First-principles data

Q: What does HSE06@PBE give for an isolated sheet of InSbSeTe2 (two layers, turned 180°, Te over Se)?
A: The calculated smallest direct gap is 0.882 eV.

Q: What does r2SCAN+rVV10 give for ordered ReS0.5Se0.5Te (#156)?
A: The density of states within about 0.4 eV of the Fermi level is 0.734 states/eV per atom.

Task: estimate the AM05 result for Pd3CoSe2Te2 (#156).
Answer: formation energy -0.26 eV/atom

Task: estimate the DFT (PBEsol) result for MgCdZn2S4 (P3m1) (2 + 2 superlattice).
Answer: hole mass (harmonic mean over directions) 0.564 m_e

Task: estimate the DFT-LDA result for Nb2HfCN2 (I4/mmm).
Answer: density of states within about 0.4 eV of the Fermi level 0.424 states/eV per atom

Q: What does PET-OMAD-S (machine-learned potential) give for SnPbCSi (#25) (1 + 1 superlattice)?
A: The formation energy is 0.87 eV/atom.

Task: estimate the r2SCAN meta-GGA result for HfVO4 (Cmmm) (1 + 1 superlattice).
Answer: formation energy -3.21 eV/atom

Task: estimate the DFT (PBEsol) result for ordered Sn0.25Si0.5Ge0.25O2 (#115) (2 + 2 superlattice).
Answer: calculated band gap 3.26 eV